Simulation summary

When an N atom (bonded to 1 Si at 1.89 Å and 3 Ga at 1.95 to 2.00 Å; bonded to the added Si; 1.3 Å into the GaN from the interface at the Ga face (0001) of GaN) at a Ga dangling bond (backed by three N) with Si in place of the Ga (charge 0; 0.6 Å into the GaN from the interface at the Ga face (0001) of GaN) in a stack of SiO2/GaN structure with polar interfaces is calculated with HSE06 (remark: one small model of the interface), the ground-state intrinsic atomic orbital (IAO) charge on the nitrogen atom is -0.87 e. We ran HSE06 on an N atom (bonded to 2 Si at 1.72 to 1.76 Å and 1 Ga at 1.97 Å; 0.0 Å from the defect's centre; 1.3 Å into the amorphous Si3N4 from the interface at the metal face (0001) of Al0.25Ga0.75N) at an N dangling bond (backed by two Si and one Ga) (charge +1; 1.3 Å into the amorphous Si3N4 from the interface at the metal face (0001) of Al0.25Ga0.75N) in a stack of Si3N4/Al0.25Ga0.75N structure with polar interfaces (remark: one small model of the interface; includes a wider rearrangement of the stack) and found that its ground-state intrinsic atomic orbital (IAO) charge on the nitrogen atom is -0.99 e.